Simulation summary

| formula | system | theory | remark | ²⁹Si Fermi contact term [MHz] | anisotropic ²⁹Si hyperfine constant b (A∥ = a + 2b) [MHz] |
|---|---|---|---|---|---|
| zinc-blende GeSi | Y at the Si position (YSi), an ordered alloy, charge 0, spin 1/2, about Cs symmetry, nucleus: Si with 4 Ge at 2.38 to 2.41 Å, 5.28 Å from the atom with the most spin, mean of 2 alike | DD-PBE0 on HSE06 geometries | sensitive to the k-mesh; the isotropic part lacks core polarization | -5.50 | -0.65 |